| compound | symmetry | case | theory | calculated energy band gap [eV] | measured |
|---|---|---|---|---|---|
| La2Rh2Pd | P4/mbm | (100) surface, 11.0 Å film | HISS | 0.00 | - |
| tetragonal cesium cobalt sulfide (CsCo2S2) | I4/mmm | (100) surface plane, d_slab = 7.4 Å | DFT (PBEsol) | 0.00 | - |
| K4CuAgSbBi | Cm | - | DD-r²SCANH | 1.87 | - |
| (11-20)-oriented hexagonal VNbCSn surface | P-6m2 | d_slab = 7.9 Å | HSE12 | 0.00 | - |
| monoclinic HgTeSe2 | C2/m | 2D sheet, 2L | evGW0@r²SCAN | 1.92 | - |
| (10-10)-oriented hexagonal Yb-Ni-Al compound YbNiAl surface | P-62m | d_slab = 22.8 Å | r²SCAN+rVV10 | 0.00 | - |
| (11-20)-oriented trigonal Pd-Cu-Al compound Pd4Cu3Al2 surface | P-3m1 | d_slab = 8.4 Å | DFT (PBEsol) | 0.00 | - |
| rhombohedral tungsten oxide (WO3) | R-3c | - | hybrid DFT (HSE06) | 2.12 | WO3 (phase not stated): band gap 2.7 eV (indirect, approximate) |
| rhombohedral calcium bismuth antimonide (Ca2BiSb) | R3m | (11-20) surface plane, d_slab = 7.3 Å | hybrid DFT (HSE06) | 0.22 | - |
| tetragonal scandium nickel carbide (ScNiC2) | P4/nmm | (100) surface plane, d_slab = 5.0 Å | DFT (r2SCAN) | 0.00 | - |
| monoclinic ordered Sn0.5Ge0.5Se | P21/c | 2D sheet, layer count 1 | TM | 1.32 | - |
| Zn4CdS3Se2 | Immm | - | DFT (r2SCAN) | 0.00 | - |
| monoclinic Cs2CdGeS2O2 | C2 | - | hybrid DFT (HSE06) | 3.10 | - |
| Sr3In2Sn2 | Immm | (100) surface, 11.4 Å film | hybrid DFT (HSE06) | 0.00 | - |
| (001)-oriented orthorhombic Pd-In compound Pd2In surface | Pnma | d_slab = 12.4 Å | HSE12s | 0.00 | - |
| tetragonal copper cadmium gallium sulfide (CuCd2GaS4) | I-42m | - | HSE12s | 2.16 | - |